First-principles data

Task: estimate the RPBE on rescaled r²SCAN geometries result for a free-standing 0.42 nm thick (10-11) film of Re in P63/mmc (4 atomic layers, both faces Re-terminated and cut 0.35 Å above the next layer) (remark: not checked against measurements).
Answer: energy per atom relative to the bulk crystal at 0 K 1.365 eV per atom and effective surface energy γ_eff at 0 K (excess energy per nominal area) 3.08 J m-2

Task: estimate the PBEsol on rescaled r²SCAN geometries result for a free-standing 0.74 nm diameter [10-10] nanowire of Pd2Al3 in P-3m1 (20 atoms per repeat, as Al12Pd8, 300 K, current along the wire) (remark: not checked against measurements; partly reconstructed from the ideal cut; a lower structure may have been missed; very sensitive to the Fermi level).
Answer: ballistic conductance Gb 2.54 G₀, specific ballistic conductance Gb/A 0.454 ×10¹⁵ S/m², area-normalized ballistic conductance relative to bulk 0.797 and conductivity ratio σ/σ_bulk assuming equal, constant relaxation times 0.400